First-principles data

bare Cu(111), reaction Hf(NO3)4 → HfN4O12* (with its ring open) at a full inhibitor layer of butanethiol (bound by BuSH → C4H9S* + ½ H2; 6.1 per nm²), 1.48 nm² cell, gas at 10 Pa; transition-state theory on r2SCAN+rVV10 (remark: not checked against measurements; a higher saddle may lie on the way; a product has no bond to the surface, and might desorb; a surface atom is drawn up, over an unknown barrier; an unconfirmed saddle; with estimated vibrations); log10(k_−1/s⁻¹) for the reverse step at 250 °C: -3.2
amorphous Al$_{2}$O$_{3}$ surface bearing 7.2 OH groups per nm², reaction O-H* + SiH3(nBu) → O-SiH2(nBu)* + H2 (SiH3(nBu) = butylsilane), cell footprint 1.11 nm², gas pressure set to 10 Pa; transition-state theory on optB88-vdW//r2SCAN+rVV10 (remark: r2SCAN+rVV10 missed its lab check on sticking probabilities; a higher saddle may lie on the way; one patch of a glass that a learned potential made; the slab has a lower form); log10(k_−1/s⁻¹) for the reverse step at 250 °C: -3.8; log10 of the reactive sticking coefficient at 250 °C: -7.6
amorphous HfO$_{2}$ surface bearing 6.7 OH groups per nm², reaction HfCl4 → HfCl3* + Cl* at a full inhibitor layer of HCOOH (bound by HCOOH + OH* → CHO2* + H2O; 6.7 per nm²), less one molecule per cell,, cell footprint 1.19 nm², gas pressure set to 10 Pa; transition-state theory on ωB97M-V//r2SCAN+rVV10 (remark: not checked against measurements; from a constrained structure, not a true saddle; one patch of a glass that a learned potential made; other bonds change too; with estimated vibrations); log10(k_−1/s⁻¹) for the reverse step at 250 °C: 0.1
bare TiN(100), reaction Ru(EtCp)2 → C14H17Ru* + H* (by C-H scission, on the surface's metal atoms; Ru(EtCp)2 = bis(ethylcyclopentadienyl)ruthenium) at a full inhibitor layer of N,N-dimethylaniline (bound by PhNMe2 → C8H10N* + ½ H2; 2.2 per nm²), 1.78 nm² cell, gas at 10 Pa; transition-state theory on rev-vdW-DF2//r2SCAN+rVV10 (remark: not checked against measurements; a higher saddle may lie on the way; with estimated vibrations); log10(k_−1/s⁻¹) for the reverse step at 250 °C: 6.9; log10 of the reactive sticking coefficient at 250 °C: -29.0
Ru (0001), bare, reaction Hf(NMe2)4 → C8H23HfN4* + H* (by C-H scission; Hf(NMe2)4 = tetrakis(dimethylamido)hafnium) at a full inhibitor layer of methanesulfonic acid (bound by MeSO3H → CH3SO3* + ½ H2; 5.7 per nm²), less one molecule per cell,, cell footprint 1.57 nm², gas pressure set to 10 Pa; transition-state theory on rev-vdW-DF2//r2SCAN+rVV10 (remark: not checked against measurements; a product has no bond to the surface, and might desorb; the inhibitors move aside, over an unknown barrier; with estimated vibrations); log10(k_−1/s⁻¹) for the reverse step at 250 °C: 4.2
W (110), bare, reaction Zr(NMe2)4 → C8H23N4Zr* + H* (by C-H scission; Zr(NMe2)4 = tetrakis(dimethylamido)zirconium) at a full inhibitor layer of (dimethylamino)trimethylsilane (bound by SiMe3(NMe2) → SiC5H14N* + ½ H2; 2.0 per nm²), cell footprint 1.48 nm², gas pressure set to 10 Pa; transition-state theory on optB88-vdW//r2SCAN+rVV10 (remark: not checked against measurements; a product has no bond to the surface, and might desorb; an unconfirmed saddle; the inhibitors move aside, over an unknown barrier; with estimated vibrations); log10(k_−1/s⁻¹) for the reverse step at 250 °C: 12.2
Mo (110), bare, reaction Mo(NMe2)4 → Mo(NMe2)3* + NMe2* (Mo(NMe2)4 = tetrakis(dimethylamido)molybdenum) at a full inhibitor layer of acetic acid (bound by AcOH → C2H3O* + O* + ½ H2; 3.9 per nm²), less one molecule per cell,, cell footprint 1.54 nm², gas pressure set to 10 Pa; transition-state theory on r2SCAN+rVV10 (remark: not checked against measurements; each molecule is taken to wait as the bound ion; with estimated vibrations); log10(k_−1/s⁻¹) for the reverse step at 250 °C: 6.1
amorphous Si$_{3}$N$_{4}$, surface groups: 4.3 NH$_{2}$/nm² + 4.3 NH/nm², reaction [C11H19O2]* + RuO4 → [C11H19O2]O2RuO2* at a full inhibitor layer of 2,2,6,6-tetramethyl-3,5-heptanedione (enol) (bound by Hthd + NH2* → C11H19O2* + NH3; 1.7 per nm²), cell footprint 1.16 nm², gas pressure set to 10 Pa; transition-state theory on r2SCAN+rVV10 (remark: not checked against measurements; its edge-sharing tetrahedra may be unusually reactive; one patch of a glass that a learned potential made; the slab has a lower form; with estimated vibrations); log10(k_−1/s⁻¹) for the reverse step at 250 °C: 0.9
amorphous SiO$_{2}$ surface bearing 4.1 OH groups per nm², reaction O-H* + Hf(MeCp)2Me(OMe) → O-Hf(MeCp)2Me* + MeOH (Hf(MeCp)2Me(OMe) = methoxo(methyl)bis(methylcyclopentadienyl)hafnium) at a full inhibitor layer of (dimethylamino)trimethylsilane (bound by SiMe3(NMe2) + H* → SiC3H9* + C2H7N; 2.8 per nm²), cell footprint 1.45 nm², gas pressure set to 10 Pa; transition-state theory on r2SCAN+rVV10 (remark: not checked against measurements; a higher saddle may lie on the way; a spectator ligand has slipped on or left its metal; one patch of a glass that a learned potential made; the slab has a lower form; with estimated vibrations); log10(k_−1/s⁻¹) for the reverse step at 250 °C: 11.0